Computed values

formula & space group & system & method & result \\
\hline
GaCrO3 & C2/c & (100) surface & RPBE & adsorption energy of O by RPBE 3.50 eV; adsorption energy of CO by RPBE -0.19 eV; adsorption energy of O less that of CO by RPBE 3.69 eV \\
Ta2Bi & P4/nmm & (001)-oriented surface, slab: large & RPBE & adsorption energy of O by RPBE 0.94 eV \\
MnPdAu & P1 & (001)-oriented surface, slab: large & RPBE & adsorption energy of O by RPBE 1.00 eV \\
NiGaSn & R-3m & (0001) surface & RPBE & adsorption energy of O by RPBE 1.28 eV; adsorption energy of H2O by RPBE -0.05 eV; adsorption energy of O less that of H2O by RPBE 1.33 eV \\
Mn2FeRh4Sb & Pmmn & (001)-oriented surface & RPBE & adsorption energy of O by RPBE 0.73 eV \\
Pt3Al & P4/mbm & (101) surface & RPBE & adsorption energy of O by RPBE 0.72 eV; adsorption energy of CO by RPBE -1.64 eV; adsorption energy of O less that of CO by RPBE 2.36 eV \\
Ca3Lu2Ge5 & Cmcm & (010)-oriented surface & RPBE & adsorption energy of O by RPBE -0.71 eV \\
Y2Pd3Hg5Te2 & Amm2 & (001) surface, slab: large & RPBE & adsorption energy of O by RPBE 2.55 eV; adsorption energy of OOH by RPBE 4.23 eV; adsorption energy of O less that of OOH by RPBE -1.68 eV \\